With r2SCAN+rVV10, we obtain for a short-circuited W(110)/Hf0.5Zr0.5O2(001)/W(110) capacitor with a polar Pca2_1 film (8 cation planes thick, ordered alloy, bcc W strained to fit the film, abrupt single-domain model, polarization counted from cubic fluorite, with 1/6 O removed for each outermost cation at its top interface, polarized toward the top interface, at the interface that the polarization points away from) (remark: not checked against measurements) a Hf(film)–W(electrode) contacts per unit interface area of 15.1 per nm², a smallest interatomic separation between film-side Hf and electrode-side W of 2.95 Å and an average contact length d_avg from hafnium in the film to tungsten in the electrode of 3.52 Å.